[DFT (PBEsol)] In12P6BiSb4As (space group Cm): E_f = -0.08 eV per atom
[RPBE] SiSn (space group Pmma), Sb_Sn, site fraction 1/16: average DOS within approximately ±0.4 eV of the Fermi level = 0.154 states/eV per atom
[DFT (PBEsol)] rock salt caesium chloride(001) surface, slab thickness = 3.4 Å: average nearest-neighbor distance = 3.450 Å, film thickness (nucleus to nucleus) = 0.000 Å, minimum interatomic distance = 3.450 Å
[PBE+D3(BJ)] ZnSnBr6 (space group R3): mean atomic volume = 29.4 A^3/atom
[optB88-vdW] Si3GeC2O4 (space group C2) (remark: doubtful: it includes the strain energy of another functional's geometry): E_f = -1.37 eV per atom
[DFT (PBE)] α-Si3N4 (space group P31c), neutral Si vacancy (site 2 of 2), 28-atom cell: total spin magnetic moment of the cell = 4 Bohr magnetons, maximum site-projected spin moment = 0.612 Bohr magnetons
[PET-OMat-S+D3(BJ) (machine-learned potential)] WMo3S6Se2 (space group P3m1), V_Mo× (site 3 of 3), 36-atom supercell, elemental reference states: ΔEf = 5.37 eV
[r2SCAN+D3(BJ)] rock salt indium mononitride: calculated energy band gap = 0.20 eV; vs experimental value: InN (phase not stated): band gap 0.7 eV (298 K, low doping, approximate)